DFT-PBEsol gives CaCO3-IIIb(001) surface (slab thickness = 12.4 Å) an average nearest-neighbor distance of 1.486 Å, a geometric slab thickness excluding atomic radii of 10.87 Å and a shortest nearest-neighbor distance of 1.267 Å.

r²SCAN+rVV10 predicts that the point defect V_F^× (site 2 of 3) in Li2MoOF5 (Cm, no. 8) (27-atom host supercell) (remark: doubtful: differences from other cells or methods may come from unequal k-meshes, smearings or other settings) has a largest local magnetic moment (spin contribution) of 0.919 μB.

DFT (r2SCAN) predicts that a neutral Ag-on-Au antisite (next to 6 Ba and 1 Pd) in Ba6PdAu2Ag (R3) (30-atom cell) has a D(E) averaged from about 0.4 eV below to about 0.4 eV above EF of 0.705 states/eV per atom.

hybrid DFT (HSE06) gives the (11-20) surface of Ta2MoN3 (P-6m2) (5.8 Å film) a theoretical band gap Eg of 0.00 eV.

DFT-PBEsol predicts that KAuS3 (C2/c, no. 15) has a theoretical largest energy gap near the Fermi level of 1.645 eV and a theoretical ε(lowest unoccupied) − ε(highest occupied) of 1.645 eV.

hybrid DFT (HSE06) gives TiTaGe (P31m, no. 157) a D(E) averaged from about 0.4 eV below to about 0.4 eV above EF of 0.558 states/eV per atom.

DFT (r2SCAN) gives VF3 (Pnma, no. 62) a theoretical band gap Eg of 0.43 eV.

hybrid DFT (HSE06) gives HgGa4As4S(11-20) surface (R3m, no. 160) (slab thickness = 4.0 Å) (remark: doubtful: the cells may differ in a second way, such as a distortion that only some of them made, so their differences needn't come from the stated change) a surface energy of 0.42 J m-2.

hybrid DFT (HSE06) predicts that LaPt2Ge(100) surface (Pnma, no. 62) (slab thickness = 3.8 Å) (remark: doubtful: it includes the strain energy of another functional's geometry) has a surface energy of 1.22 J m-2.

DFT-PBEsol predicts that the point defect Sc_Co in L10 CoPt (P4/mmm, no. 123) (1 in every 16 substituted) has a lattice parameter a of 2.670 Å, a cell length c of 3.695 Å, a ⟨dNN⟩ (dopant site, 12-fold coordination) of 2.711 Å and a relative change in mean atomic volume of 1.691 %.

DFT (r2SCAN) gives the point defect Hf_Al^× (next to 3 Al, 8 Co and 3 Hf) in HfCo3Al2 (P-3m1, no. 164) (36-atom host supercell) a D(E) averaged from about 0.4 eV below to about 0.4 eV above EF of 0.402 states/eV per atom, a spin polarization near the Fermi level of 46.83 %, a net spin magnetisation per cell of 7.306 μB and a largest local magnetic moment (spin contribution) of 0.905 μB.

DFT (r2SCAN) predicts that CrIr4(001) surface (I4/m, no. 87) (slab thickness = 7.5 Å) has a D(E) averaged from about 0.2 eV below to about 0.2 eV above EF of 1.057 states/eV per atom, a spin polarization near the Fermi level of 29.79 % and a largest local magnetic moment (spin contribution) of 3.478 μB.